First-principles data

F-terminated m-HfO₂(1̄11) (18.3 F nm⁻²), C atom (bonded to 3 H and In; one of 2 alike) of intact adsorbed InMe3, adsorption density 0.76 nm⁻² by HSE06 ΔSCF on r²SCAN+rVV10 geometries (remark: not checked against measurements; the surface is metastable, as it has a lower form; partly dissociated, with a bond stretched by over 18%; at best metastable, as a reacted form is lower; a bond of the surface opens) → C 1s XPS chemical shift vs. gas-phase In(CH3)3 (C bonded to 3 H and In) 1.17 eV
am-SiO₂ with a surface concentration of 4.1 Si-CH₃ moieties per nm², C atom (in a molecule with no bond to the surface; bonded to 3 F and C; one of 2 alike) of intact adsorbed hexafluoroacetylacetone (enol), adsorption density 0.69 nm⁻² by HSE06 ΔSCF on r²SCAN+rVV10 geometries (remark: not checked against measurements; one small patch, and a learned potential made the glass; at best metastable, as a reacted form is lower) → C 1s core-level shift relative to C bonded to 3 F and C in gas-phase Hhfac, averaged over 2 such atoms -1.33 eV